When BiCdSr2As (#36) is calculated with r2SCAN+rVV10, the nearest neighbours (Cd–As) is 2.79 Å, the nearest neighbours (Cd–Bi) is 2.90 Å and the nearest neighbours (Sr–As) is 3.17 Å.